DFT results

DFT (r2SCAN) run on Ba3CaSn2RuO10(001) [P-1] finished: surface energy = 0.6 J/m²
DFT (r2SCAN) run on NaSr15Ir8Ta8O48(201) [P1] finished: surface energy = 1.6 J/m²